Computed values

When gaseous Ti(NMe2) (name: (dimethylamido)titanium) is calculated with ωB97M-V//ωB97X-D3(BJ) (remark: the doublet is spin-contaminated, so the true gap may differ much; a ground state's spin is unsure), the electronic energy of the S = 1/2 state relative to the S = 3/2 state is 0.13 eV.
We ran r2SCAN-D4//ωB97X-D3(BJ) on gaseous NiO⁻ (quartet, anion of: nickel monoxide) (remark: the doublet is spin-contaminated, so the true gap may differ much; a ground state's spin is unsure) and found that its electronic energy of the S = 1/2 state relative to the S = 3/2 state is 0.13 eV.
When gaseous CuO2 (name: copper dioxide) is calculated with r2SCAN-D4//ωB97X-D3(BJ) (remark: the doublet is spin-contaminated, so the true gap may differ much; a ground state's spin is unsure), the electronic energy of the S = 1/2 state relative to the S = 3/2 state is 0.00 eV.
We ran B2GP-PLYP-D3(BJ)//ωB97X-D3(BJ) on gaseous Mo(OH)2⁺ (quartet, cation of: dihydroxomolybdenum) (remark: the doublet is spin-contaminated, so the true gap may differ much) and found that its electronic energy of the S = 1/2 state relative to the S = 3/2 state is 0.53 eV.
We ran PBE0-D3(BJ)//ωB97X-D3(BJ) on gaseous RhCp(thf)⁻ (quartet, in loosely held pieces, anion of: (cyclopentadienyl)(tetrahydrofuran)rhodium) (remark: a ground state's spin is unsure) and found that its electronic energy of the S = 1/2 state relative to the S = 3/2 state is 0.22 eV.
We ran r2SCAN-D4//ωB97X-D3(BJ) on gaseous Ru(CO)(N2)⁺ (quartet, cation of: carbonyl(dinitrogen)ruthenium) and found that its electronic energy of the S = 1/2 state relative to the S = 3/2 state is 0.13 eV.
We ran ωB97M-V//ωB97X-D3(BJ) on gaseous IrF2Cl⁺ (quartet, cation of: chlorodifluoroiridium) (remark: a ground state's spin is unsure) and found that its electronic energy of the S = 1/2 state relative to the S = 3/2 state is 0.07 eV.
When gaseous WBr4⁻ (quartet, anion of: tungsten tetrabromide) is calculated with B2GP-PLYP-D3(BJ)//ωB97X-D3(BJ) (remark: the doublet is spin-contaminated, so the true gap may differ much), the electronic energy of the S = 1/2 state relative to the S = 3/2 state is 0.38 eV.
We ran r2SCAN-D4//ωB97X-D3(BJ) on gaseous RuCl3 (name: ruthenium trichloride) and found that its electronic energy of the S = 1/2 state relative to the S = 3/2 state is 0.54 eV and its ΔE_elec(sextet − quartet) is 0.32 eV.
When gaseous W(CO)(NH3)⁻ (quartet, anion of: ammine(carbonyl)tungsten) is calculated with ωB97M-V//ωB97X-D3(BJ) (remark: the doublet is spin-contaminated, so the true gap may differ much; spin-contaminated), the electronic energy of the S = 1/2 state relative to the S = 3/2 state is 0.38 eV.
We ran PBE0-D3(BJ)//ωB97X-D3(BJ) on gaseous WF2⁻ (quartet, anion of: tungsten difluoride) (remark: the doublet is spin-contaminated, so the true gap may differ much; a ground state's spin is unsure) and found that its electronic energy of the S = 1/2 state relative to the S = 3/2 state is 0.20 eV.
We ran ωB97M-V//ωB97X-D3(BJ) on gaseous Fe(allyl)2⁻ (quartet, anion of: bis(allyl)iron) (remark: a ground state's spin is unsure) and found that its electronic energy of the S = 1/2 state relative to the S = 3/2 state is 0.27 eV.